[DFT-PBEsol] Sc4CuAu3 (Im-3m) (remark: doubtful: the cell and its end members may not have kept one structure): mixing enthalpy with respect to Pm-3m ScAu and Pm-3m ScCu = 0.956 meV/atom